{"compound": "LiScC", "space_group": "F-43m", "method": "DFT (PBEsol)", "ΔEf [eV atom⁻¹]": -0.29}
{"compound": "CdGa3", "space_group": "P4/mmm", "method": "DFT (r2SCAN)", "ΔEf [eV atom⁻¹]": 0.14}
{"compound": "ordered Hg0.8Cd0.2S", "space_group": "I-4m2", "method": "DFT (r2SCAN)", "ΔEf [eV atom⁻¹]": -0.31}
{"compound": "Cd2AsI", "space_group": "I-42d", "method": "PET-OMAD-S (machine-learned potential)", "ΔEf [eV atom⁻¹]": -0.29}
{"compound": "Ti2CoPtNi2Zn2", "space_group": "C222", "method": "optPBE-vdW", "ΔEf [eV atom⁻¹]": -0.49}
{"compound": "ScCo2B2", "space_group": "Fddd", "method": "SevenNet-l3i5 (machine-learned potential)", "remark": "doubtful: it relaxed to a cell whose proportions differ from the given one's by over 8%", "ΔEf [eV atom⁻¹]": -0.54}
{"compound": "ordered Ti0.75Zr0.25Ru", "space_group": "Pmmm", "method": "r2SCAN+SOC", "ΔEf [eV atom⁻¹]": -0.78}
{"compound": "Mg2SiO4", "space_group": "Cmc2_1", "method": "SCAN+rVV10", "ΔEf [eV atom⁻¹]": -3.01, "expt.": "Mg2SiO4 (forsterite, Pnma): formation enthalpy = -2172 kJ/mol (298 K, high-temperature solution calorimetry)"}
{"compound": "IrIn2", "space_group": "Fm-3m", "method": "DFT (PBEsol)", "ΔEf [eV atom⁻¹]": -0.16}
{"compound": "PdAuAgIn", "space_group": "Pmmm", "method": "hybrid DFT (HSE06)", "remark": "doubtful: it includes the strain energy of another functional's geometry", "ΔEf [eV atom⁻¹]": -0.36}
{"compound": "LaSc2Ni", "space_group": "P4/mmm", "method": "PET-OMat-S (machine-learned potential)", "ΔEf [eV atom⁻¹]": -0.18}
{"compound": "Hf3ZrN4Se2", "space_group": "Cm", "method": "DFT (r2SCAN)", "ΔEf [eV atom⁻¹]": -1.88}
{"compound": "PdIrGe", "space_group": "P63mc", "method": "DFT (PBEsol)", "ΔEf [eV atom⁻¹]": -0.29}
{"compound": "ZrRuIr6", "space_group": "P4/mmm", "method": "SCAN", "ΔEf [eV atom⁻¹]": -0.40}
{"compound": "Cd2Zn2S3Se", "space_group": "Cmm2", "method": "DFT-LDA", "ΔEf [eV atom⁻¹]": -0.73}
{"compound": "CrRh4", "space_group": "I4/m", "method": "WC", "ΔEf [eV atom⁻¹]": -0.06}